First-principles data

Task: estimate the r²SCAN result for C2/m β-Ga2O3 with 4.17% In-for-Ga substitution (1.6×10²¹ dopants per cm³) (periodic supercell, dopant charge state q = 0, site next to 6 O, undoped r2SCAN cell parameters, site point group m, SOC not included) (remark: not checked against measurements).
Answer: EV(doped) − EV(undoped) with the host cores aligned -0.012 eV, VBM spectral weight 97 %, In contribution to the valence band maximum 0.4 %, CBM shift upon doping, with host-core alignment 0.017 eV, band-unfolding weight of the CBM state 99 % and fraction of the conduction band edge state on indium 3.6 %